{"formula": "tetragonal silver gallium sulfide", "case": "substitutional Zr impurity at the Ga site (Zr_Ga), 25% Zr-doped", "xc": "HSE06", "calculated max. energy gap near EF [eV]": 1.616, "calculated HOMO-LUMO gap [eV]": 0.101, "total magnetic moment per cell [μB]": 1, "maximum local spin moment [μB]": 0.506, "measured": "undoped AgGaS2 (I-42d): band gap = 2.7 eV"}